Formula & Case & Functional & Remark & Result \\
\hline
polar orthorhombic (Pca2_1) HfO2, Sn on 6.25% of cation sites, uncompensated O vacancies on 3.12% of O sites & fully relaxed (zero stress), one Hf30Sn2O62 SQS realization, single ferroelectric domain, Voigt axes 1 ∥ long lattice vector and 3 ∥ P counted from fluorite & r²SCAN+rVV10 & not checked against measurements & piezoelectric coefficient e33 -1.28 C/m2; piezoelectric coefficient e31 -1.76 C/m2; piezoelectric coefficient e32 -1.66 C/m2; piezoelectric coefficient e15 -0.32 C/m2; piezoelectric coefficient e24 0.54 C/m2 \\
B-Y co-doped wurtzite AlN with 16.7% B and 16.7% Y on the cation sites & fully relaxed, single Al32B8Y8N48 SQS, single domain & r²SCAN+rVV10 & not checked against measurements & piezoelectric coefficient e33 1.82 C/m2; piezoelectric coefficient e31 -0.49 C/m2; piezoelectric coefficient e15 -0.38 C/m2; piezoelectric stress constant e31,f of a clamped thin film -1.20 C/m2 \\
polar orthorhombic (Pca21) ZrO2 with N on 3.12% of the anion sites and F on 3.12% of the anion sites & stress-free, Zr32O60N2F2 cell, single domain, axis 1 the long one and 3 along the polarization as counted from fluorite & LDA & not checked against measurements & piezoelectric coefficient e33 -1.45 C/m2; piezoelectric coefficient e31 -1.09 C/m2; piezoelectric coefficient e32 -1.55 C/m2; piezoelectric coefficient e15 -0.18 C/m2; piezoelectric coefficient e24 0.70 C/m2 \\
gadolinium-doped wurtzite GaN (33.3% of cation sites) & fully relaxed, single Ga32Gd16N48 SQS, single domain & r²SCAN+rVV10 & not checked against measurements & piezoelectric coefficient e33 1.59 C/m2; piezoelectric coefficient e31 -0.68 C/m2; piezoelectric coefficient e15 -0.39 C/m2; piezoelectric stress constant e31,f of a clamped thin film -1.51 C/m2 \\
ferroelectric orthorhombic (Pca2_1) ZrO2 with 3.12% uncompensated oxygen vacancies (per O site) & single-domain (111)-oriented film, 0% biaxial strain, Zr32O62 supercell, axis 1 along the long axis, axis 3 along the polarization referenced to fluorite & r2SCAN & not checked against measurements & piezoelectric coefficient e33 -1.81 C/m2; piezoelectric coefficient e31 -1.68 C/m2; piezoelectric coefficient e32 -1.81 C/m2; piezoelectric coefficient e15 -0.26 C/m2; piezoelectric coefficient e24 0.72 C/m2 \\
wurtzite Al0.75Sc0.25N:Ti with 18.8% cation-site substitution and 6.25% of cation sites vacant for charge compensation & fully relaxed, single Al24Sc12Ti9N48 SQS, single domain & HSE06 & not checked against measurements & piezoelectric coefficient e33 3.56 C/m2; piezoelectric coefficient e31 -0.50 C/m2; piezoelectric coefficient e15 -0.09 C/m2; piezoelectric stress constant e31,f of a clamped thin film -4.02 C/m2 \\
Ce-substituted Pca2₁ ZrO2, 12.5% of cation sites & (001) thin film under -2% epitaxial strain, equal biaxial, one Zr28Ce4O64 SQS supercell, single-domain, Cartesian 1 along the longest lattice vector of the polar cell, 3 along +P with fluorite as the zero of polarization & LDA & not checked against measurements & piezoelectric coefficient e33 -1.16 C/m2; piezoelectric coefficient e31 0.01 C/m2; piezoelectric coefficient e32 -1.75 C/m2; piezoelectric coefficient e15 0.15 C/m2; piezoelectric coefficient e24 0.96 C/m2 \\
wurtzite AlN with Zn on 8.33% of the cation sites and V on 4.17% of the cation sites & stress-free, one quasi-random Al42Zn4V2N48 cell, single domain & LDA & not checked against measurements & piezoelectric coefficient e33 1.57 C/m2; piezoelectric coefficient e31 -0.62 C/m2; piezoelectric coefficient e15 -0.33 C/m2; piezoelectric stress constant e31,f of a clamped thin film -1.14 C/m2 \\
polar Pca2₁ ZrO2 containing Ba on 3.12% of cation sites together with compensating O-site vacancies on 1.56% of O sites & (001) thin film under +3% epitaxial strain, equal biaxial, one Zr31BaO63 SQS supercell, single-domain, Cartesian 1 along the longest lattice vector of the polar cell, 3 along +P with fluorite as the zero of polarization & PBEsol & not checked against measurements & piezoelectric coefficient e33 -2.53 C/m2; piezoelectric coefficient e31 -4.10 C/m2; piezoelectric coefficient e32 -2.82 C/m2; piezoelectric coefficient e15 -0.84 C/m2; piezoelectric coefficient e24 0.31 C/m2 \\
polar orthorhombic (Pca21) HfO2 with Gd on 12.5% of the cation sites and compensating vacancies on 3.12% of the O sites & (001) film at -2% biaxial strain, one quasi-random Hf28Gd4O62 cell, single domain, axis 1 the long one and 3 along the polarization as counted from fluorite & LDA & not checked against measurements; functionals disagree widely & piezoelectric coefficient e33 -0.62 C/m2 \\
polar Pca2₁ Hf0.5Zr0.5O2 containing Al on 6.25% of cation sites together with compensating O-site vacancies on 1.56% of O sites & (001) thin film under -3% epitaxial strain, equal biaxial, one Hf15Zr15Al2O63 SQS supercell, single-domain, Cartesian 1 along the longest lattice vector of the polar cell, 3 along +P with fluorite as the zero of polarization & r2SCAN & not checked against measurements & piezoelectric coefficient e33 -0.14 C/m2; piezoelectric coefficient e31 -0.59 C/m2; piezoelectric coefficient e32 -1.58 C/m2; piezoelectric coefficient e15 -0.02 C/m2; piezoelectric coefficient e24 1.01 C/m2 \\
polar Pca2₁ HfO2 containing Ca on 3.12% of cation sites together with compensating O-site vacancies on 1.56% of O sites & (001) thin film under +2% epitaxial strain, equal biaxial, one Hf31CaO63 SQS supercell, single-domain, Cartesian 1 along the longest lattice vector of the polar cell, 3 along +P with fluorite as the zero of polarization & r²SCAN+rVV10 & not checked against measurements & piezoelectric coefficient e33 -1.95 C/m2; piezoelectric coefficient e31 -2.75 C/m2; piezoelectric coefficient e32 -1.80 C/m2; piezoelectric coefficient e15 -0.54 C/m2; piezoelectric coefficient e24 0.39 C/m2 \\
In-Gd co-doped wurtzite AlN with 16.7% In and 16.7% Gd on the cation sites & fully relaxed, single Al32In8Gd8N48 SQS, single domain & PBEsol & not checked against measurements & piezoelectric coefficient e33 1.56 C/m2; piezoelectric coefficient e31 -0.63 C/m2; piezoelectric coefficient e15 -0.43 C/m2; piezoelectric stress constant e31,f of a clamped thin film -1.28 C/m2 \\
polar Pca2₁ Hf0.5Zr0.5O2 with cation-site Al and anion-site F fractions of 12.5% and 6.25% respectively & fully relaxed (zero stress), one Hf14Zr14Al4O60F4 SQS realization, single ferroelectric domain, Voigt axes 1 ∥ long lattice vector and 3 ∥ P counted from fluorite & r²SCAN+rVV10 & not checked against measurements; a more distorted form of the stress-free polar phase is lower & piezoelectric coefficient e33 -1.72 C/m2; piezoelectric coefficient e31 -2.62 C/m2; piezoelectric coefficient e32 -1.76 C/m2; piezoelectric coefficient e15 -0.54 C/m2; piezoelectric coefficient e24 0.60 C/m2 \\
polar orthorhombic (Pca2_1) Hf0.5Zr0.5O2, Si on 3.12% of cation sites, uncompensated O vacancies on 1.56% of O sites & fully relaxed (zero stress), one Zr16Hf15SiO63 SQS realization, single ferroelectric domain, Voigt axes 1 ∥ long lattice vector and 3 ∥ P counted from fluorite & LDA & not checked against measurements & piezoelectric coefficient e33 -1.34 C/m2; piezoelectric coefficient e31 -1.09 C/m2; piezoelectric coefficient e32 -1.45 C/m2; piezoelectric coefficient e15 -0.12 C/m2; piezoelectric coefficient e24 0.75 C/m2 \\
wurtzite GaN alloyed with Mg at 4.17% of the metal sites and O at 4.17% of the non-metal sites & fully relaxed, single Ga46Mg2N46O2 SQS, single domain & PBEsol & not checked against measurements & piezoelectric coefficient e33 0.79 C/m2; piezoelectric coefficient e31 -0.44 C/m2; piezoelectric coefficient e15 -0.30 C/m2; piezoelectric stress constant e31,f of a clamped thin film -0.65 C/m2 \\